Simulation summary

1. orthorhombic GaInN$_{2}$ in Pmn2$_{1}$, No. 31, +1% isotropic strain within the (001) plane: PBE (remark: doubtful: the gap is so narrow that the bands may be inverted) electron effective mass m* 0.05 m₀
2. SiGe in P-6m2: RPBE Θ$_{D}$ (elastic) 437.2 K